Simulation summary

[DFT (r2SCAN)] niobium metal: electronic density of states near the Fermi level (within about 0.4 eV) = 1.408 states/eV per atom
[hybrid DFT (HSE06)] CaMg8Rh4 (space group I4/mmm) (remark: doubtful: the average over energy may be far from the value at the Fermi level itself, and can even change the other way): electronic density of states near the Fermi level (within about 0.4 eV) = 0.307 states/eV per atom
[DFT-PBEsol] Hf4Ti8Bi3Sb (space group Cm): electronic density of states near the Fermi level (within about 0.4 eV) = 0.775 states/eV per atom, formation energy referenced to the Cmcm phases of HfTi2Sb and HfTi2Bi = 2.371 meV/atom
[DFT-PBEsol] FePtPdCu (space group I-4m2), nickel dopant on a platinum site (Ni_Pt), substitution level 1/8: electronic density of states near the Fermi level (within about 0.4 eV) = 0.566 states/eV per atom, degree of spin polarisation around EF = -42.45 %, net μ_spin per cell = 30.82 Bohr magnetons, largest atomic spin magnetic moment = 3.170 Bohr magnetons
[r2SCAN+D3(BJ)] TaWS4 (space group Pmmn), vanadium dopant on a tantalum site, substitution level 1/4: electronic density of states near the Fermi level (within about 0.4 eV) = 0.411 states/eV per atom
[DFT (r2SCAN)] Cu4ZnCdAl2Te8 (space group Amm2): electronic density of states near the Fermi level (within about 0.4 eV) = 0.467 states/eV per atom, formation energy referenced to the I-42m phases of Cu2ZnAlTe4 and Cu2CdAlTe4 = 2.535 meV/atom
[optB88-vdW] BaMg5Al2 (space group Immm), strontium dopant on a barium site (Sr_Ba), 25% Sr-doped: electronic density of states near the Fermi level (within about 0.4 eV) = 0.382 states/eV per atom
[rVV10] YSnSe2O (space group Cmme): electronic density of states near the Fermi level (within about 0.4 eV) = 0.223 states/eV per atom
[DFT (r2SCAN)] Pd12Sn3Bi (space group P4/mmm), neutral bismuth-on-tin antisite defect (Bi_Sn) (site 1 of 2), 32-atom host supercell: electronic density of states near the Fermi level (within about 0.4 eV) = 0.357 states/eV per atom
[BEEF-vdW] YTiNbIr2 (space group I-4m2), gold dopant on an iridium site (Au_Ir), substitution level 1/10: electronic density of states near the Fermi level (within about 0.4 eV) = 0.726 states/eV per atom
[r2SCAN+D4] Ag6Cu5Al (space group Amm2), neutral copper-site vacancy (V_Cu) (next to 4 Ag, 2 Al and 6 Cu), 36-atom host supercell: electronic density of states near the Fermi level (within about 0.4 eV) = 0.300 states/eV per atom
[r2SCAN+D3(BJ)-ATM+SOC] LaB2C (space group R-3m), scandium dopant on a lanthanum site (Sc_La) (3-fold site), substitution level 1/6: electronic density of states near the Fermi level (within about 0.4 eV) = 0.259 states/eV per atom
[hybrid DFT (HSE06)] delta′-niobium mononitride, indium dopant on a niobium site (In_Nb), substitution level 1/18: electronic density of states near the Fermi level (within about 0.4 eV) = 0.207 states/eV per atom
[r2SCAN+rVV10] BiNiF6 (space group R-3), manganese dopant on a nickel site (Mn_Ni), substitution level 1/4: electronic density of states near the Fermi level (within about 0.4 eV) = 0.377 states/eV per atom, degree of spin polarisation around EF = -31.62 %, largest atomic spin magnetic moment = 2.579 Bohr magnetons
[HISS] YScAsSe (space group R3m), neutral selenium-site vacancy (V_Se), 52-atom host supercell: electronic density of states near the Fermi level (within about 0.4 eV) = 0.415 states/eV per atom
[hybrid DFT (HSE06)] ZrTiTaGe2 (space group Cmmm): electronic density of states near the Fermi level (within about 0.4 eV) = 0.358 states/eV per atom, Voigt–Reuss–Hill shear modulus = 101.8 GPa, VRH-averaged elastic modulus E = 253.0 GPa, formation energy referenced to the P4/mbm phases of Ti2TaGe2 and Zr2TaGe2 = 24.00 meV/atom, Poisson's ratio νH in the Hill approximation = 0.243, longitudinal sound speed in the polycrystalline material = 5.760 km s⁻¹